Computed values

| compound | space group | functional | result |
|---|---|---|---|
| Ta4AsP3 | C2 | PBEsol | mean separation ⟨d⟩ between arsenic and its 6 closest neighbors 2.564 angstrom; mean separation ⟨d⟩ between phosphorus and its 6 closest neighbors 2.534 angstrom |
| Pb2Hf2Sr2As | Cc | PBE | mean separation ⟨d⟩ between arsenic and its 6 closest neighbors 3.002 angstrom |